Simulation summary

Crystal  Space group  Method  Result
C8H8ClNO2  P21  r2SCAN+rVV10  average C Bader charge 0.33 e; average H Bader charge 0.17 e; average O Bader charge -1.20 e; average N Bader charge -1.28 e; average Cl Bader charge -0.26 e
Ba3Au2As4  C2/m  r2SCAN+rVV10  unscreened Drude plasma energy 1.70 eV; minimum unscreened plasma energy over polarizations 0.48 eV; lowest volume plasmon energy Ep 11.64 eV; solar energy absorption of an opaque layer 59 %; visible light transmittance of a 10 nm film 38 %; hyperbolic bandwidth 0.00 eV
Nb4InC2S  P-6m2  DFT-r2SCAN  Vzz(In) -22.3 ×10²¹ V/m²; EFG asymmetry (In) 0.00; In quadrupolar coupling magnitude 416 MHz; frequency of the uppermost In NQR line 69.3 MHz; Vzz(C) 0.35 ×10²¹ V/m²; EFG asymmetry (C) 0.00
RaW(PO4)2  C2/m  r2SCAN+U  electron effective mass mn* (density of states) 11 m_e; effective conduction band density of states (300 K) 9.7e+20 cm^-3; ΔE to next CB (same spin) 0.98 eV; mh* 9.3 m_e; mh* (DOS) 6.9 m_e; VB effective density of states at 300 K 4.5e+20 cm^-3
MoRh4Ir  Cmmm  DFT-r2SCAN  ωp 5.57 eV; root-mean-square Fermi velocity 4.70 ×10⁵ m/s; product of resistivity and mean free path 8.19 ×10⁻¹⁶ Ω m²; minimum plasma energy ħω_p 4.76 eV; plasma frequency along the direction where it is highest 6.16 eV; ρλ along the most favorable axis 6.79 ×10⁻¹⁶ Ω m²
Cs2AuF6  I4/mmm  DFT-HSE06  calculated band gap 2.15 eV
V3CoNi12  P4/mmm  DFT-r2SCAN  saturation magnetic polarisation Js 0.11 T; DOS spin polarization at EF -84 %
DyCu6O8Cl  Fm-3m  DFT-r2SCAN  first-neighbor distance r(Cu–O) 1.91 Å; first-neighbor distance r(Dy–O) 2.30 Å; first-neighbor distance r(Cu–Cl) 3.24 Å